At the r2SCAN level, Ba3V2O3S4 (P63) shows a magnetisation of 0.087 T.
At the r2SCAN+U level, VP4O12 (Pbcn) shows a magnetisation of 0.050 T.
At the r2SCAN level, NiPd5Au2 (Pbam, orthorhombic) shows a magnetisation of 0.19 T and a spin polarisation at Fermi level of -14 %.
At the r2SCAN level, KCu(CO3)2 (R-3) shows a magnetisation of 0.20 T.